Relaxed structures from a DFT study of As on Ga's site at the Ga core of the 90° Shockley partial in GaP (F-43m)

They can include metastable forms and reference structures, such as a clean host or a free molecule. Learned potentials proposed many of the starting structures, and made any amorphous part.

The defect in the dipole's cell (AsGa287P288, charge +2), relaxed in r2SCAN:
576
Lattice="18.8726 -18.9398 0.0166 21.1277 18.9398 -0.0294 0 0 15.4207" pbc="T T T"
Ga 21.836 -15.369 0.011
Ga 17.302 -12.218 0.01
P 10.559 -9.859 0.021
P 17.276 -9.853 0.008
Ga 19.506 -9.067 0.006
P 19.546 -6.704 0.007
P 26.16 -6.717 0.001
Ga 28.377 -5.962 0.021
Ga 8.27 -5.887 0.018
Ga 15.105 -5.904 0.002
Ga 21.775 -5.913 0.003
P 28.44 -3.596 0.016
P 8.184 -3.51 0.014
P 15.233 -3.54 -0.001
P 21.9 -3.548 0.002
Ga 3.652 -2.759 0.012
Ga 17.507 -2.755 0.002
P 17.84 -0.406 0.006
Ga 1.05 0.403 0.003
Ga 7.551 0.443 0.048
P 34.079 2.715 0.002
P 20.342 2.762 -0.002
P 13.831 2.881 0.009
Ga 16.028 3.613 0.005
Ga 22.584 3.564 -0.006
Ga 36.303 3.567 -0.015
P 22.687 5.924 -0.002
P 29.432 5.864 0.033
P 16.077 5.951 0.008
Ga 18.286 6.725 -0.001
Ga 24.928 6.705 0.002
Ga 31.677 6.686 0
P 11.669 9.049 -0.011
P 18.298 9.075 0.003
P 24.959 9.073 -0.002
Ga 13.88 9.812 0.027
Ga 20.508 9.868 -0.006
Ga 27.195 9.863 0.01
P 20.465 12.229 -0.011
P 27.169 12.238 -0.007
Ga 16.049 12.944 -0.007
Ga 22.679 13.019 -0.014
P 22.566 15.381 -0.026
Ga 18.123 16.15 -0.023
P 3.311 -0.399 0.053
Ga 29.417 3.474 0.088
P 13.852 12.157 0.068
Ga 30.66 -2.894 0.224
Ga 13.423 0.583 0.233
P 31.263 -0.601 0.749
Ga 11.204 0.606 1.296
P 33.33 -0.6 1.64
P 11.777 -3.424 1.789
P 10.561 2.831 1.831
P 16.321 -16.167 1.931
Ga 18.536 -15.366 1.936
P 18.425 -13.009 1.934
P 25.038 -12.972 1.912
Ga 13.912 -12.251 1.939
Ga 20.64 -12.218 1.933
P 13.909 -9.863 1.934
P 20.612 -9.86 1.931
P 27.221 -9.863 1.91
Ga 16.155 -9.067 1.938
Ga 22.824 -9.064 1.931
Ga 29.441 -9.139 1.929
P 29.433 -6.807 1.935
P 16.197 -6.693 1.942
P 22.857 -6.708 1.93
P 9.451 -6.632 1.94
Ga 18.445 -5.913 1.936
Ga 25.074 -5.936 1.927
Ga 11.71 -5.823 1.873
P 25.169 -3.575 1.923
P 4.826 -3.529 1.944
P 18.574 -3.547 1.942
Ga 33.751 -2.923 1.931
Ga 27.382 -2.823 1.937
Ga 14.135 -2.699 1.906
Ga 20.824 -2.747 1.927
P 27.708 -0.463 1.868
P 21.147 -0.394 1.911
Ga 23.413 0.407 1.859
Ga 37.753 0.414 1.887
P 4.064 2.767 1.917
P 17.052 2.762 1.932
P 23.701 2.759 1.912
Ga 32.837 3.435 1.931
Ga 25.981 3.523 1.919
Ga 6.22 3.629 1.907
Ga 19.268 3.561 1.929
Ga 12.725 3.684 1.905
P 32.793 5.839 1.919
P 19.364 5.92 1.927
P 26.056 5.897 1.924
P 12.769 6.003 1.927
Ga 8.366 6.741 1.872
Ga 14.988 6.722 1.936
Ga 21.585 6.718 1.926
P 21.615 9.081 1.924
P 28.336 9.066 1.937
Ga 17.192 9.847 1.932
Ga 23.841 9.872 1.924
P 17.15 12.199 1.93
P 23.812 12.24 1.917
Ga 19.347 13.003 1.918
Ga 26.04 13.041 1.923
P 19.234 15.362 1.904
Ga 21.425 16.169 1.901
P 21.11 18.531 1.895
Ga 9.44 -9.033 1.951
Ga 31.629 -6.057 2.039
Ga 7.055 -2.692 1.983
P 14.644 -0.384 1.986
Ga 4.444 0.415 1.97
Ga 16.845 0.401 1.957
Ga 28.311 6.672 1.964
P 14.988 9.061 1.95
P 6.746 -0.33 2.09
P 30.491 2.655 2.066
P 31.588 -3.719 2.172
Ga 29.86 0.365 2.377
P 11.315 -0.358 3.509
Ga 26.602 0.384 3.747
Ga 34.299 0.389 3.712
Ga 26.117 -9.111 3.844
P 12.813 -6.627 3.835
Ga 24.12 -2.767 3.847
Ga 10.743 -2.651 3.767
P 24.394 -0.409 3.823
P 36.598 -0.413 3.755
Ga 1.069 0.407 3.832
P 34.051 2.738 3.836
P 13.748 2.767 3.814
P 7.281 2.892 3.835
Ga 22.595 3.559 3.844
Ga 36.297 3.556 3.823
Ga 9.473 3.671 3.774
P 22.698 5.925 3.848
P 9.47 6.002 3.791
Ga 24.938 6.713 3.849
P 24.977 9.088 3.847
P 20.458 12.217 3.845
P 27.218 12.288 3.845
Ga 22.67 13.009 3.842
P 22.552 15.37 3.829
Ga 18.124 16.171 3.823
P 19.645 -16.173 3.861
Ga 21.844 -15.371 3.866
P 15.066 -13.019 3.862
P 21.743 -13.017 3.858
Ga 17.3 -12.225 3.86
Ga 23.942 -12.219 3.855
P 10.559 -9.865 3.873
P 17.277 -9.86 3.861
P 23.908 -9.871 3.855
Ga 19.507 -9.073 3.859
Ga 12.792 -9.025 3.854
P 26.119 -6.773 3.853
P 19.548 -6.71 3.86
Ga 28.338 -6.089 3.861
Ga 15.082 -5.874 3.867
Ga 21.773 -5.915 3.856
Ga 8.333 -5.781 3.872
P 28.331 -3.77 3.851
P 21.894 -3.555 3.853
P 34.841 -3.62 3.875
P 15.18 -3.502 3.878
P 8.355 -3.363 3.873
Ga 3.631 -2.766 3.861
Ga 17.476 -2.738 3.867
P 3.301 -0.406 3.85
P 17.828 -0.39 3.92
Ga 13.528 0.393 3.887
Ga 20.087 0.405 3.868
P 27.076 2.714 3.871
P 20.352 2.761 3.853
Ga 15.96 3.551 3.85
P 16.05 5.908 3.86
P 29.427 5.859 3.918
Ga 18.264 6.697 3.854
Ga 31.678 6.676 3.855
Ga 11.675 6.752 3.852
P 11.668 9.082 3.856
P 18.287 9.054 3.855
Ga 13.889 9.806 3.886
Ga 20.498 9.856 3.851
Ga 27.217 9.897 3.857
P 13.87 12.14 3.925
Ga 16.051 12.962 3.864
Ga 29.402 3.469 3.985
Ga 30.446 -2.923 4.102
Ga 7.724 0.59 4.095
P 29.879 -0.615 4.646
Ga 9.948 0.589 5.144
P 27.804 -0.607 5.513
P 33.422 -0.465 5.688
Ga 37.727 0.404 5.695
P 10.527 2.827 5.671
Ga 12.728 3.585 5.743
Ga 8.368 6.744 5.731
P 21.119 18.541 5.726
P 16.3 -16.175 5.783
Ga 18.523 -15.376 5.787
P 18.418 -13.016 5.79
P 25.039 -12.974 5.792
Ga 13.944 -12.208 5.79
Ga 20.635 -12.227 5.787
P 20.606 -9.867 5.788
P 27.222 -9.857 5.773
P 13.923 -9.831 5.781
Ga 16.166 -9.057 5.786
Ga 22.819 -9.076 5.782
Ga 29.437 -9.114 5.801
Ga 9.438 -9.035 5.799
P 29.432 -6.78 5.81
P 16.206 -6.69 5.784
P 22.847 -6.722 5.785
P 9.449 -6.637 5.796
Ga 25.064 -5.965 5.782
Ga 18.452 -5.912 5.786
Ga 11.703 -5.819 5.78
P 4.799 -3.559 5.78
P 18.581 -3.551 5.784
P 25.136 -3.611 5.782
P 11.756 -3.423 5.776
Ga 27.345 -2.916 5.762
Ga 20.829 -2.751 5.782
Ga 33.733 -2.831 5.788
Ga 7.012 -2.704 5.777
Ga 14.08 -2.68 5.824
P 6.472 -0.387 5.837
P 21.152 -0.4 5.791
Ga 4.285 0.405 5.809
Ga 16.682 0.408 5.837
Ga 23.385 0.417 5.769
P 4.061 2.77 5.777
P 17.024 2.758 5.784
P 23.683 2.768 5.78
Ga 19.256 3.549 5.777
Ga 32.92 3.544 5.803
Ga 6.232 3.623 5.777
Ga 25.948 3.55 5.774
P 12.757 5.935 5.763
P 19.359 5.911 5.78
P 26.045 5.916 5.784
P 32.842 5.912 5.78
Ga 14.969 6.699 5.788
Ga 21.583 6.707 5.776
Ga 28.297 6.697 5.819
P 14.982 9.044 5.809
P 21.612 9.07 5.777
P 28.329 9.08 5.792
Ga 17.19 9.831 5.783
Ga 23.838 9.858 5.775
P 17.156 12.182 5.781
P 23.802 12.224 5.767
Ga 19.347 13.007 5.771
Ga 26.027 13.02 5.766
P 19.233 15.371 5.755
Ga 21.427 16.176 5.755
Ga 31.638 -6.044 5.865
P 31.606 -3.703 5.949
P 14.375 -0.327 5.947
P 30.687 2.703 5.925
Ga 31.285 0.408 6.23
P 9.791 -0.367 7.357
Ga 10.398 -2.663 7.609
P 24.548 -0.408 7.632
Ga 26.854 0.388 7.583
Ga 34.535 0.374 7.569
Ga 9.488 3.647 7.597
P 19.638 -16.174 7.717
Ga 21.837 -15.37 7.712
P 15.07 -13.009 7.719
P 21.747 -13.011 7.715
Ga 17.302 -12.217 7.719
Ga 23.941 -12.187 7.707
P 10.559 -9.855 7.73
P 17.276 -9.852 7.717
P 23.922 -9.839 7.712
Ga 19.506 -9.067 7.715
Ga 26.138 -9.072 7.701
Ga 12.798 -9.041 7.714
P 12.835 -6.655 7.696
P 19.546 -6.704 7.716
P 26.161 -6.719 7.713
Ga 28.377 -5.963 7.731
Ga 8.263 -5.884 7.721
Ga 15.1 -5.898 7.714
Ga 21.775 -5.913 7.713
P 28.441 -3.596 7.727
P 34.833 -3.646 7.701
P 8.177 -3.518 7.714
P 15.223 -3.535 7.71
P 21.899 -3.549 7.711
Ga 3.65 -2.76 7.716
Ga 17.498 -2.754 7.715
Ga 24.131 -2.755 7.704
P 17.821 -0.404 7.721
P 36.74 -0.421 7.655
Ga 1.042 0.403 7.719
Ga 7.594 0.409 7.717
Ga 20.061 0.406 7.7
P 27.114 2.734 7.676
P 34.079 2.716 7.712
P 7.335 2.783 7.679
P 20.338 2.76 7.708
P 13.81 2.885 7.701
Ga 16.012 3.607 7.711
Ga 22.581 3.563 7.704
Ga 36.303 3.568 7.696
P 16.075 5.948 7.716
P 22.685 5.923 7.709
P 29.432 5.865 7.743
P 9.465 5.979 7.652
Ga 11.677 6.722 7.682
Ga 18.284 6.722 7.709
Ga 24.925 6.703 7.713
Ga 31.677 6.688 7.71
P 11.671 9.055 7.698
P 18.297 9.073 7.713
P 24.957 9.07 7.708
Ga 13.881 9.816 7.736
Ga 20.507 9.867 7.704
Ga 27.192 9.86 7.719
P 20.464 12.227 7.699
P 27.165 12.233 7.701
Ga 16.05 12.946 7.703
Ga 22.678 13.017 7.695
P 22.564 15.379 7.685
Ga 18.124 16.15 7.687
P 3.295 -0.403 7.764
Ga 29.417 3.475 7.798
P 13.853 12.16 7.779
Ga 30.661 -2.894 7.935
Ga 13.411 0.589 7.958
P 31.264 -0.601 8.459
Ga 11.146 0.624 8.971
P 33.33 -0.601 9.35
P 11.761 -3.387 9.512
P 10.56 2.855 9.512
P 16.32 -16.168 9.642
Ga 18.535 -15.365 9.645
P 18.425 -13.008 9.643
P 25.041 -12.982 9.624
Ga 13.911 -12.25 9.648
Ga 20.639 -12.218 9.639
P 13.909 -9.862 9.642
P 20.612 -9.86 9.64
P 27.221 -9.862 9.626
Ga 16.155 -9.068 9.647
Ga 22.824 -9.065 9.638
Ga 29.441 -9.139 9.638
P 29.433 -6.807 9.647
P 22.858 -6.709 9.639
P 9.451 -6.629 9.646
Ga 18.446 -5.914 9.645
Ga 25.075 -5.937 9.636
Ga 11.705 -5.801 9.596
P 25.169 -3.576 9.632
P 18.575 -3.548 9.649
Ga 33.751 -2.923 9.642
Ga 27.383 -2.823 9.647
Ga 14.13 -2.704 9.623
Ga 20.825 -2.748 9.636
P 27.709 -0.463 9.577
P 21.147 -0.395 9.617
Ga 23.413 0.407 9.567
Ga 37.749 0.413 9.6
P 4.067 2.768 9.627
P 17.046 2.76 9.638
P 23.701 2.759 9.621
Ga 32.837 3.435 9.641
Ga 25.982 3.523 9.628
Ga 6.229 3.615 9.57
Ga 19.265 3.559 9.638
Ga 12.727 3.694 9.598
P 32.793 5.84 9.628
P 19.362 5.918 9.638
P 26.057 5.897 9.634
P 12.769 6.01 9.631
Ga 8.366 6.744 9.574
Ga 14.99 6.724 9.642
Ga 21.584 6.716 9.636
P 21.614 9.079 9.634
P 28.336 9.066 9.647
Ga 17.193 9.847 9.641
Ga 23.84 9.87 9.634
P 17.15 12.199 9.641
P 23.81 12.237 9.627
Ga 19.347 13.002 9.628
Ga 26.037 13.036 9.629
P 19.233 15.361 9.615
Ga 21.423 16.168 9.61
P 21.104 18.53 9.61
Ga 9.441 -9.032 9.661
P 16.197 -6.694 9.65
Ga 31.629 -6.057 9.75
P 4.819 -3.535 9.653
Ga 7.052 -2.716 9.674
P 14.617 -0.386 9.715
Ga 4.417 0.416 9.674
Ga 16.832 0.4 9.678
Ga 28.312 6.673 9.674
P 14.988 9.063 9.66
P 6.732 -0.35 9.76
P 30.491 2.655 9.776
P 31.588 -3.719 9.883
Ga 29.861 0.365 10.087
P 11.278 -0.323 11.281
Ga 34.296 0.388 11.423
Ga 9.487 3.681 11.428
P 12.817 -6.629 11.543
Ga 10.705 -2.672 11.501
P 24.395 -0.409 11.53
P 36.594 -0.414 11.467
Ga 1.061 0.407 11.545
Ga 26.603 0.384 11.456
P 34.049 2.738 11.546
P 13.755 2.78 11.513
Ga 36.296 3.555 11.533
P 9.469 6.003 11.507
P 22.551 15.369 11.54
Ga 18.122 16.169 11.534
P 19.645 -16.172 11.57
Ga 21.842 -15.365 11.57
P 15.066 -13.021 11.57
P 21.74 -13.014 11.568
Ga 17.299 -12.226 11.569
Ga 23.938 -12.218 11.558
P 10.559 -9.865 11.582
P 17.277 -9.862 11.569
P 23.907 -9.871 11.564
Ga 19.507 -9.073 11.568
Ga 26.115 -9.11 11.556
Ga 12.793 -9.029 11.562
P 26.118 -6.772 11.565
P 19.549 -6.711 11.568
Ga 28.338 -6.089 11.572
Ga 15.088 -5.88 11.578
Ga 21.774 -5.915 11.565
Ga 8.332 -5.803 11.581
P 28.331 -3.77 11.562
P 21.896 -3.555 11.561
P 34.84 -3.622 11.586
P 15.189 -3.507 11.585
P 8.337 -3.377 11.581
Ga 3.63 -2.77 11.569
Ga 24.122 -2.767 11.556
Ga 17.485 -2.742 11.576
P 3.296 -0.409 11.562
P 17.835 -0.393 11.628
Ga 13.545 0.423 11.627
Ga 20.094 0.406 11.576
P 27.077 2.715 11.581
P 20.354 2.762 11.561
P 7.288 2.925 11.552
Ga 15.977 3.555 11.561
Ga 22.597 3.559 11.553
P 16.049 5.91 11.569
P 22.698 5.925 11.558
P 29.427 5.859 11.628
Ga 18.265 6.698 11.565
Ga 24.939 6.712 11.559
Ga 31.678 6.675 11.565
Ga 11.68 6.75 11.556
P 11.666 9.079 11.568
P 18.287 9.054 11.565
P 24.976 9.087 11.558
Ga 13.889 9.804 11.595
Ga 20.498 9.855 11.562
Ga 27.216 9.892 11.567
P 13.869 12.138 11.636
P 20.457 12.216 11.556
P 27.214 12.285 11.554
Ga 16.05 12.96 11.575
Ga 22.669 13.008 11.552
Ga 29.402 3.468 11.695
Ga 30.446 -2.923 11.813
Ga 7.503 0.634 11.766
P 29.878 -0.615 12.356
As 9.912 0.63 12.921
P 27.803 -0.607 13.223
P 33.42 -0.466 13.399
Ga 37.724 0.403 13.406
P 10.522 2.846 13.374
Ga 8.366 6.743 13.448
P 21.116 18.54 13.438
P 16.299 -16.175 13.492
Ga 18.522 -15.376 13.497
P 18.416 -13.016 13.5
P 25.034 -12.962 13.501
Ga 13.945 -12.213 13.498
Ga 20.633 -12.225 13.498
P 20.604 -9.866 13.498
P 27.222 -9.859 13.485
P 13.926 -9.838 13.488
Ga 16.168 -9.061 13.496
Ga 22.816 -9.074 13.491
Ga 29.437 -9.116 13.513
Ga 9.44 -9.041 13.511
P 29.431 -6.782 13.521
P 16.21 -6.695 13.493
P 22.846 -6.72 13.495
P 9.45 -6.64 13.509
Ga 25.062 -5.962 13.493
Ga 18.456 -5.914 13.495
Ga 11.709 -5.84 13.49
P 4.797 -3.559 13.492
P 18.587 -3.554 13.493
P 25.135 -3.609 13.493
P 11.774 -3.436 13.474
Ga 27.344 -2.915 13.472
Ga 20.834 -2.752 13.492
Ga 33.732 -2.832 13.498
Ga 7.018 -2.738 13.492
Ga 14.105 -2.683 13.531
P 21.159 -0.4 13.498
Ga 4.276 0.414 13.512
Ga 16.705 0.408 13.547
Ga 23.391 0.417 13.477
P 4.059 2.776 13.485
P 17.033 2.759 13.495
P 23.685 2.768 13.489
Ga 32.919 3.543 13.513
Ga 6.22 3.644 13.508
Ga 12.792 3.569 13.469
Ga 19.264 3.551 13.487
Ga 25.949 3.55 13.484
P 12.741 5.92 13.475
P 19.361 5.913 13.491
P 26.046 5.916 13.495
P 32.842 5.911 13.49
Ga 14.967 6.688 13.501
Ga 21.585 6.708 13.486
Ga 28.298 6.696 13.53
P 14.975 9.035 13.519
P 21.613 9.071 13.487
P 28.33 9.08 13.503
Ga 17.186 9.825 13.494
Ga 23.84 9.859 13.486
P 17.153 12.177 13.491
P 23.803 12.225 13.478
Ga 19.345 13.004 13.481
Ga 26.029 13.017 13.478
P 19.231 15.369 13.466
Ga 21.425 16.175 13.466
Ga 31.638 -6.045 13.576
P 6.49 -0.402 13.57
P 30.686 2.702 13.636
P 31.605 -3.704 13.66
P 14.399 -0.329 13.658
Ga 31.284 0.408 13.941
P 9.773 -0.365 15.087
Ga 10.429 -2.728 15.306
P 24.548 -0.407 15.344
Ga 26.854 0.388 15.294
Ga 34.534 0.374 15.279
P 19.638 -16.174 15.425
P 15.07 -13.009 15.43
P 21.745 -13.01 15.425
Ga 23.935 -12.179 15.424
P 23.92 -9.834 15.42
Ga 12.802 -9.054 15.42
Ga 26.136 -9.069 15.412
P 12.844 -6.672 15.4
P 34.832 -3.648 15.411
Ga 24.13 -2.754 15.415
P 36.739 -0.422 15.365
Ga 20.074 0.407 15.408
P 27.113 2.734 15.387
P 7.313 2.802 15.405
Ga 9.472 3.631 15.375
P 9.468 5.965 15.359
Ga 11.68 6.716 15.406
